Computed values

Crystal & Symmetry & Case & Theory & Remark & ²⁷Al CQ [MHz] & Voronoi spin population of the atom [electrons] \\
\hline
alpha-Al2O3 & - & substitutional antimony on the aluminum site, charge -3, spin 1/2, about C1 symmetry, nucleus: Al with 6 O at 1.82 to 1.99 Å, 4.65 Å from the atom with the most spin & DD-PBE0 on HSE06 geometries & this charge is never the stable one & -4.16 & 0.007 \\
wurtzite AlN & P63mc & interstitial H next to interstitial H, charge -1, spin 1/2, about C3v symmetry, nucleus: Al with 4 N at 1.87 to 1.90 Å and 1 H at 2.00 Å, 2.0 Å from the atom with the most spin, mean of 3 alike & DD-PBE0 on HSE06 geometries & this charge is never the stable one & -1.11 & 0.002 \\